{"compound": "NH4FeCl3", "space_group": "P1", "method": "r2SCAN+U+rVV10 shifted to the HSE06 gap", "index of refraction at 589 nm along a principal axis tilted 59° from b": 1.77, "index of refraction at 589 nm along a principal axis tilted 38° from b": 1.79, "index of refraction at 589 nm along a principal axis tilted 26° from a": 1.81}
{"compound": "Li3Mg2ReO6", "space_group": "C2/m", "method": "r2SCAN shifted to the HSE06 gap", "index of refraction at 589 nm along a principal axis tilted 29° from b": 0.15, "principal refractive index at 589 nm (axis inclined 11° to c)": 1.45, "index of refraction at 589 nm along a principal axis tilted 31° from a": 2.06}
{"compound": "MnSn2F6", "space_group": "P-3m1", "method": "r2SCAN+U+rVV10 shifted to the HSE06 gap", "refractive index perpendicular to the c axis at 589 nm": 1.88, "real part of the refractive index for E ∥ c at 589 nm": 1.75}
{"compound": "Tl2MgF4", "space_group": "I4/mmm", "method": "r2SCAN shifted to the HSE06 gap", "refractive index perpendicular to the c axis at 589 nm": 1.91, "real part of the refractive index for E ∥ c at 589 nm": 1.87}
{"compound": "SrCeAgSe3", "space_group": "Cmcm", "method": "r2SCAN+rVV10 shifted to the HSE06 gap", "index of refraction along a at a wavelength of 589 nm": 2.51, "n_b(589 nm)": 2.47, "real part of the refractive index for E ∥ c at 589 nm": 2.48}
{"compound": "BiB2O4(OH)", "space_group": "P31", "method": "r2SCAN shifted to the HSE06 gap", "refractive index perpendicular to the c axis at 589 nm": 1.98, "real part of the refractive index for E ∥ c at 589 nm": 2.00}
{"compound": "MgCoP4O12", "space_group": "C2/c", "method": "r2SCAN+U shifted to the HSE06 gap", "589 nm index of refraction with vibration direction approximately normal to (100)": 1.61, "n_b(589 nm)": 1.62, "principal refractive index at 589 nm (axis inclined 9° to c)": 1.64}
{"compound": "CdI2-type CoO2", "method": "r2SCAN+U+rVV10 shifted to the HSE06 gap", "refractive index perpendicular to the c axis at 589 nm": 3.46, "real part of the refractive index for E ∥ c at 589 nm": 2.60}
{"compound": "C10H14N2O8P2Zn2", "space_group": "P21/c", "method": "r2SCAN+rVV10 shifted to the HSE06 gap", "index of refraction at 589 nm along a principal axis tilted 11° from a": 1.64, "n_b(589 nm)": 1.69, "principal refractive index at 589 nm (axis inclined 23° to c)": 1.85}
{"compound": "YbInBr3", "space_group": "Cmcm", "method": "r2SCAN+rVV10 shifted to the HSE06 gap", "index of refraction along a at a wavelength of 589 nm": 2.25, "n_b(589 nm)": 2.21, "real part of the refractive index for E ∥ c at 589 nm": 2.18}
{"compound": "KY2AgS4", "space_group": "Cmcm", "method": "r2SCAN shifted to the HSE06 gap", "index of refraction along a at a wavelength of 589 nm": 2.49, "n_b(589 nm)": 2.42, "real part of the refractive index for E ∥ c at 589 nm": 2.52}
{"compound": "RbCaFe2Br8", "space_group": "P-1", "method": "r2SCAN+U+rVV10 shifted to the HSE06 gap", "index of refraction at 589 nm along a principal axis tilted 9° from a": 1.95, "refractive index (589 nm, nearly ⊥ ab plane)": 1.97, "index of refraction at 589 nm along a principal axis tilted 10° from b": 2.02}